DFT results

amorphous SiO2 with 4.1 OH/nm², tricarbonyl(trimethylenemethane)ruthenium adsorbed on a full inhibitor layer of tris(dimethylamino)(methyl)silane (bound by SiMe(NMe2)3 + H* → SiC5H15N2* + C2H7N; 1.4 per nm²), less one molecule per cell,, A = 1.45 nm² per cell | HSE06-D3(BJ)//r2SCAN+rVV10 (remark: not checked against measurements; one patch of a glass that a learned potential made; the slab has a lower form) | E_ads of the molecule (negative = bound) -0.85 eV